DFT results

Calculations on an O atom (bonded to 1 In, 1 Ga and 1 Zn; 3.70 Å from the defect) at an O vacancy (charge 0; the missing O was bonded to 3 In; nearest metals In at 1.8 Å, In at 1.9 Å, In at 2.3 Å, Ga at 3.2 Å and Zn at 3.6 Å) in low-density a-InGaZnO4 (ρ = 4.75 g/cm³) with DFT (r2SCAN) (remark: such values missed their lab check; a learned potential made the glass) yield a ¹⁷O QCC (C_Q) of 3.84 MHz and a η (EFG) of 0.72.
Calculations on an O atom (bonded to 2 In and 1 Zn; 3.90 Å from the defect) at interstitial H (charge +1; as a hydroxyl; nearest metals Zn at 2.4 Å, Zn at 2.4 Å, In at 2.5 Å, Zn at 2.8 Å and In at 2.9 Å) in amorphous In-Ga-Zn-O (In:Ga:Zn = 5:1:6) with DFT (r2SCAN) (remark: such values missed their lab check; a learned potential made the glass) yield a ¹⁷O QCC (C_Q) of 4.34 MHz and a η (EFG) of 0.19.
With LAK on r²SCAN geometries, we obtain for an O atom (bonded to 2 In and 1 Zn; 3.88 Å from the defect) at interstitial H (charge -1; as a hydroxyl; nearest metals Zn at 2.3 Å, Zn at 2.4 Å, Zn at 2.5 Å, In at 2.5 Å and Zn at 2.7 Å) in amorphous In-Ga-Zn-O (In:Ga:Zn = 2:1:3) (remark: such values missed their lab check; a learned potential made the glass; it may ionize in a larger cell; metals trap two of the electrons, and in HSE06 such forms are almost never as stable as charge +1; includes a lasting rearrangement of the glass) a ¹⁷O QCC (C_Q) of 5.19 MHz.